## Tl5La3 (Cmcm)
r2SCAN+rVV10, from the Fermi surface results
mean plasma frequency: 2.32 eV

## Ga7Ca (Fm-3m)
GGA-PBEsol results
calculated density: 5.88 g/cm^3
DOS at the Fermi level: 0.40 per eV per atom

## InGaS3 (Cmc21)
HSE06+D3 results
formation energy: -0.78 eV/atom

## K3Nb2V3O14 (P31m)
r²SCAN results
magnetization M: 0.00 μ_B/atom

## beryllium telluride (F-43m), carriers: holes
a thermal average over PBEsol's bands (fitted to HSE06's, with spin-orbit coupling) results
conductivity effective mass of holes from the HSE06 band structure: 0.398 m_e

## SnLiBr3 (R3c)
r2SCAN+rVV10 results
k²_max (thickness-shear mode): 36.3 %

## GaAg5O2 (P-3m1)
r²SCAN results
magnetization M: 0.00 μ_B/atom

## Be3MgGe2O8 (P3)
r2SCAN+rVV10 results
remark: without LO-TO splitting
highest phonon wavenumber at q = 0 (without LO–TO splitting): 1055 cm^-1